Within EAM (force field), Au2Ag3 (I4/mmm) (at 3 GPa) (remark: without LO-TO splitting) is found to have a highest phonon wavenumber at q = 0 (without LO–TO splitting) of 152 1/cm.